First-principles data

PBEsol on HSE06 geometries run on Ga-terminated GaAs(001)/Al₂O₃ heterostructure, Ga dangling bond (backed by two As and one O) (charge 0; spin moment 1 μB; 0.5 Å into the GaAs from the interface; nearest its centre are Ga at 0.0 Å, O at 1.9 Å and As at 2.5 Å) in a stack (remark: atoms' shifts narrowly missed their lab check; one small model of the interface) finished: initial-state O 1s binding-energy shift caused by the defect (one atom 4.0 Å from the defect's centre) = 0.02 eV, initial-state Ga 2p binding-energy shift caused by the defect (one atom 4.0 Å from the defect's centre) = 0.01 eV
r²SCAN run on amorphous In-Ga oxide (In:Ga = 1:2), O atom (bonded to 2 In and 1 Ga; 3.46 Å from the defect) at interstitial H (charge +1; as a hydroxyl; nearest metals Ga at 2.3 Å, Ga at 2.7 Å, In at 2.7 Å, Ga at 2.8 Å and Ga at 2.9 Å) (remark: such values missed their lab check; a learned potential made the glass; includes a lasting rearrangement of the glass) finished: quadrupole coupling C_Q of ¹⁷O = 6.33 MHz, field-gradient asymmetry η = 0.13
HSE run on α-quartz SiO2 (P3221), Tc on Si's site, charge +1, spin 1, about C2 symmetry, nucleus: Si with 4 O at 1.59 to 1.67 Å, 3.21 Å from the atom with the most spin, mean of 2 alike finished: net spin on the atom (in its Voronoi cell) = 0.007 electrons, net s spin on the atom (in its PAW sphere) = 0.002 electrons, net p spin on the atom (in its PAW sphere) = 0.003 electrons, net d spin on the atom (in its PAW sphere) = 0.003 electrons
DD-r²SCAN run on alpha-aluminum(III) oxide, germanium–magnesium defect pair (Ge_Al–Mg_Al), most stable geometry for each charge state (remark: not checked against measurements) finished: transition level above valence band (+1/0) = 1.18 eV, pressure coefficient of the transition level's height above the valence band (+1/0) = -10 meV/GPa, pressure coefficient of the transition level's depth below the conduction band (+1/0) = 60 meV/GPa
r²SCAN+rVV10 run on Si(100)-(2×1), with one H on each dimer atom, band of the symmetric C-H stretch of CH3 bonded to C (mixed with the antisymmetric C-H stretch of CH3 bonded to O; 2 modes per cell) at the reacting site after the step Si-H* + Hf(MeCp)2Me(OMe) → Si-Hf(MeCp)2(OMe)* + CH4, 1.2 nm² cell (remark: not checked against measurements; the product may have lower forms) finished: infrared intensity (per cell, field normal to the surface) = 30 km/mol
DD-r²SCAN run on monoclinic hafnium(IV) oxide (P2₁/c, monoclinic), aluminum–aluminum defect pair (Al_Hf–Al_Hf), total magnetic moment 1 μB for q = -1 and 0 μB for q = -2, metastable configuration at q = -1 (remark: one charge is never the lowest (negative U)) finished: transition level above valence band (-1/-2) = 1.57 eV, transition level below conduction band (-1/-2) = 5.01 eV
rev-vdW-DF2 run on Ru(acac)(CO) adsorbed on Al/Ru-terminated RuAl(110), acac: acetylacetonate finished: net Bader charge on the adsorbate = -1.93 e, work function change on adsorption (one adsorbate per 1.77 nm²) = -0.33 eV, highest harmonic wavenumber of the adsorbate = 3050 cm-1
r²SCAN+rVV10 run on unsupported 4-cation-layer (011) slab cleaved from ferroelectric o-ZrO₂ (Pca21), polarization along c, per 38 Å² cell: 3 H₂O on each side, 1 H⁺ removed from the positive side and added to the negative side (remark: not checked against measurements) finished: mean bond length of OH bound to 3 cations (at the polarization's positive face) = 2.28 Å, mean Bader charge of OH bound to 3 cations (at the polarization's positive face) = -0.70 e
transition-state theory with Eckart tunneling on PW6B95-D3(BJ)//ωB97X-D3(BJ) run on the gas-phase ligand exchange ZnCl2 + SiH2I2 → ZnClI + SiH2ClI (remark: not checked against measurements) finished: log10 of the rate constant in cm³ molecule⁻¹ s⁻¹ (100 °C, high-pressure limit) = -18.4, log10 of the rate constant in cm³ molecule⁻¹ s⁻¹ (200 °C, high-pressure limit) = -17.5, log10 of the rate constant in cm³ molecule⁻¹ s⁻¹ (300 °C, high-pressure limit) = -16.8, log10 of the rate constant in cm³ molecule⁻¹ s⁻¹ (400 °C, high-pressure limit) = -16.3
optB88-vdW//rev-vdW-DF2 run on SiH₃SiHSiH₃/NiSi(111) adsorption system (Ni/Si-terminated, 2.6 PF₃/nm² preadsorbed), simulation cell of 1.16 nm² in the surface plane (remark: the same calculation in rev-vdW-DF2 missed its lab check on clean surfaces) finished: formation energy (against SiH4(g) and H2(g)) = -0.92 eV, change in adsorption energy from the clean surface (positive if weaker) = 0.28 eV
r²SCAN run on amorphous InGaZnO_x (In/Ga/Zn molar ratio 1/4/1), O atom (bonded to 2 Ga and 1 Zn; 2.26 Å from the defect) at interstitial H (charge +1; as a hydroxyl; nearest metals Ga at 2.4 Å, Ga at 2.6 Å, In at 2.6 Å, Zn at 2.8 Å and In at 3.3 Å) (remark: such values missed their lab check; a learned potential made the glass; includes a lasting rearrangement of the glass) finished: quadrupole coupling C_Q of ¹⁷O = 3.67 MHz, field-gradient asymmetry η = 0.72
r²SCAN run on amorphous Ga-Zn oxide (Ga:Zn = 1:2), Ga atom (bonded to 4 O; 3.80 Å from the defect) at an O vacancy holding two H (charge 0; as two H on metals; the missing O was bonded to 1 Ga and 3 Zn; nearest metals Zn at 2.0 Å, Ga at 2.2 Å, Zn at 2.3 Å, Zn at 2.3 Å and Ga at 3.3 Å) (remark: not checked against measurements; a learned potential made the glass; with the core hole its sign may differ) finished: initial-state Ga 1s binding-energy shift (relative to its element's mean in the defect-free film) = -0.04 eV, initial-state Ga 1s binding-energy shift (relative to the same atom without the defect) = 0.27 eV
binary-encounter-Bethe (BEB) theory on G0W0 levels//ωB97X-D3(BJ) run on gaseous AcOnBu, name: butyl acetate (remark: not checked against measurements) finished: total electron-impact ionization cross section at 100 eV = 18.9 Å², total electron-impact ionization cross section at 200 eV = 15.3 Å², total electron-impact ionization cross section at 500 eV = 9.16 Å², total electron-impact ionization cross section at 1000 eV = 5.59 Å²
HSE06 on r²SCAN geometries run on amorphous InGaZnO_x (In/Ga/Zn molar ratio 1/1/2), In atom (neighbours O at 2.11, 2.16 and 2.18 Å; H at 2.05 Å; nearest metal Zn at 2.78 Å; 1.63 Å from the defect) with the most spin in its sphere at an O vacancy holding one H (charge 0; as H on metal; the missing O was bonded to 1 In, 1 Ga and 2 Zn; nearest metals In at 1.6 Å, Zn at 2.3 Å, Zn at 2.4 Å, Ga at 2.4 Å and Ga at 3.5 Å) (remark: a learned potential made the glass; this form is never the stable one in HSE06) finished: net s spin on the atom (in its PAW sphere) = 0.142 electrons, net p spin on the atom (in its PAW sphere) = 0.061 electrons, net d spin on the atom (in its PAW sphere) = 0.008 electrons
rev-vdW-DF2 run on an antiparallel bilayer of CdCl2 on HfSe2 sliding from AbC AcB to AbC BaC stacking, sites lettered from the bottom, anions in capitals, strained to a common lattice (remark: not checked against measurements) finished: lattice constant = 3.766 Å, change in the electrostatic potential step (vacuum above minus below) = -31.9 mV, switchable 2D polarization (half the magnitude of the change in the vertical dipole per area) = 0.141 pC/m
optB88-vdW//rev-vdW-DF2 run on WOF4 adsorbed on Si-terminated tetragonal WSi2(112) precovered with 7.2 H per nm², 1.24 nm² cell (remark: the same calculation in rev-vdW-DF2 missed its lab check on clean surfaces) finished: adsorption energy (negative if bound) = -0.62 eV
r²SCAN run on rutile GeO2 (P42/mnm), Sc on Ge's site, charge -1 (remark: such values missed their lab check) finished: initial-state O 1s binding-energy shift from the perfect crystal (mean over 4 atoms 2.0 Å from the defect's centre, the lower in value of 2 sorts there) = -1.11 eV, initial-state O 1s binding-energy shift from the perfect crystal (mean over 2 atoms 2.0 Å from the defect's centre, the higher in value of 2 sorts there) = -0.86 eV, initial-state Ge 2p binding-energy shift from the perfect crystal (mean over 2 atoms 2.9 Å from the defect's centre) = -0.52 eV, initial-state O 1s binding-energy shift from the perfect crystal (mean over 4 atoms 3.3 Å from the defect's centre) = -0.24 eV, initial-state Ge 2p binding-energy shift from the perfect crystal (mean over 3 atoms 3.4 Å from the defect's centre) = -0.35 eV
r²SCAN+rVV10 run on β-Si₃N₄(0001) surface terminated with 6.0 NH₂ and 6.0 NH per nm², band of the antisymmetric N-H stretch of weakly hydrogen-bonded NH2 bonded to Hf and Si (the higher in wavenumber of 2 such; one mode per cell) at the reacting site before the step N-HfCl(NH2)2* + NH3 → N-Hf(NH2)3* + HCl (earlier: HfCl4 binds at N-H and loses Cl as HCl, then NH3 replaces the grafted group's Cl with NH2, releasing HCl (twice)), lateral cell size 1.5 nm² finished: mean length of the stretching bonds = 1.011 Å, Cartesian force constant between the bond's two atoms (along the bond) = 41.9 eV/Å², hydrogen-bond length from H to N = 2.42 Å
r²SCAN run on In-Zn-O in the amorphous phase (In:Zn at. ratio 1:1), In atom (with a share of the trapped electrons; neighbours O at 2.15, 2.28, 2.28 and 2.30 Å; nearest metal In at 2.96 Å; 5.11 Å from the defect) at interstitial H (charge -1; as a hydroxyl; nearest metals Zn at 2.6 Å, Zn at 2.6 Å, In at 2.7 Å, In at 2.7 Å and Zn at 3.0 Å) (remark: not checked against measurements; a learned potential made the glass; it may ionize in a larger cell; metals trap two of the electrons, and in HSE06 such forms are almost never as stable as charge +1; includes a lasting rearrangement of the glass; without the cell's charged background, about 0.2 eV higher per unit of positive charge; with the core hole its sign may differ) finished: initial-state In 1s binding-energy shift (relative to its element's mean in the defect-free film) = 0.70 eV, initial-state In 1s binding-energy shift (relative to the same atom without the defect) = 0.26 eV
transition-state theory on PBEsol run on Bi monomer at an A step (square microfacet) on Pt(111) (remark: the same calculation in r2SCAN+rVV10 missed its lab check on barriers) finished: rate per path of hopping on the terrace (25 °C) = 2.9e+08 s⁻¹, rate per path of hopping on the terrace (100 °C) = 1.6e+09 s⁻¹, rate per path of hopping on the terrace (250 °C) = 1.2e+10 s⁻¹, rate per path of hopping on the terrace (400 °C) = 3.5e+10 s⁻¹
r²SCAN ΔSCF on r²SCAN+rVV10 geometries run on bare (110)-oriented tungsten surface, surface W atom (bonded to H and 10 W; level with the adsorbate-free surface's top heavy atom; one of 2 alike) beside the adsorbed product of the step AlHMe2 → AlMe2* + H*, at a coverage of 0.88/nm² (remark: its lab check passed, but had no case like this; the product may have lower forms) finished: core-level W 4f7/2 binding energy (from the Fermi level, calibrated to one measured line) = 31.21 eV, core-level W 4f7/2 binding-energy shift (relative to the substrate's own line) = -0.18 eV, initial-state part of the W 4f7/2 shift (relative to the substrate's own line) = -0.02 eV, final-state (screening) part of the W 4f7/2 shift (relative to the substrate's own line) = -0.16 eV
r²SCAN run on additional rhodium atom in the amorphous Al₃O₃N matrix, q = +3, average of the lowest-energy sites of the cells (remark: this method missed its lab check; a learned potential made the glass) finished: distance from Rh to its nearest atom = 1.90 Å
HSE run on MgO (Fm-3m), Ga on Mg's site next to Na on Mg's site, charge -1, spin 1/2, about C2v symmetry, nucleus: Ga with 6 O at 2.08 to 2.29 Å, part of the defect and with the most spin (remark: this charge is never the stable one; the isotropic part lacks core polarization) finished: principal ⁶⁹Ga hyperfine value (smallest in size) = 8069 MHz, principal ⁶⁹Ga hyperfine value (middle in size) = 8070 MHz, principal ⁶⁹Ga hyperfine value (largest in size) = 8086 MHz
binary-encounter-Bethe (BEB) theory on G0W0 levels//ωB97X-D3(BJ) run on gaseous WCl5(NCO), name: pentachloro(isocyanato)tungsten (remark: not checked against measurements) finished: peak total electron-impact ionization cross section = 26.3 Å², electron energy at the peak of the ionization cross section = 72 eV